Simulation summary

* CaYGaSi in Amm2, no. 38: DFT-HSE06 (remark: doubtful) average vF 3.195 10⁵ m/s
* MoNbAl2 in P4/mmm, no. 123, using the TiNbAl2 cell parameters: MS1 (remark: doubtful) average vF 5.067 10⁵ m/s